Calculated properties

## magnesium aluminum sulfide (MgAl2S4) in No. 166
an optimally tuned hybrid (PBE-based) results
calculated excess of the least direct gap over the band gap, by the optimally tuned hybrid: 0.23 eV
tuned share of exact exchange at short range: 35.6 %
spread of the Wannier function that it's tuned on: 1.93 Å²